{"formula": "orthorhombic HfTaC", "sg": "#62", "xc": "r2SCAN meta-GGA", "bulk modulus B [GPa]": 213}
{"formula": "CsRbSn2I6", "sg": "Pmc21", "xc": "r²SCAN+rVV10", "bulk modulus B [GPa]": 15}
{"formula": "tetragonal W7Rh2Al", "sg": "#123", "xc": "r2SCAN meta-GGA", "bulk modulus B [GPa]": 287}
{"formula": "monoclinic NiPt3Si4", "sg": "#11", "xc": "r2SCAN meta-GGA", "bulk modulus B [GPa]": 189}
{"formula": "hexagonal MnNb3O6", "sg": "#182", "xc": "r2SCAN meta-GGA", "bulk modulus B [GPa]": 126}
{"formula": "Sr2RuH6", "sg": "Fm-3m", "xc": "r2SCAN meta-GGA", "bulk modulus B [GPa]": 53}
{"formula": "tetragonal Fe9GaGe2", "sg": "#123", "xc": "r2SCAN meta-GGA", "bulk modulus B [GPa]": 163}
{"formula": "Zr3Re10N20", "sg": "Pmma", "xc": "r2SCAN meta-GGA", "bulk modulus B [GPa]": 235}
{"formula": "orthorhombic SrV2O6", "sg": "#60", "xc": "r2SCAN meta-GGA", "bulk modulus B [GPa]": 100}
{"formula": "monoclinic In8As6Te3", "sg": "#8", "xc": "r²SCAN+rVV10", "bulk modulus B [GPa]": 46}
{"formula": "Cs2Ca2HfNb2O10", "sg": "P21/c", "xc": "r2SCAN meta-GGA", "bulk modulus B [GPa]": 59}
{"formula": "monoclinic Hf5NbS8", "sg": "#6", "xc": "r2SCAN meta-GGA", "bulk modulus B [GPa]": 82}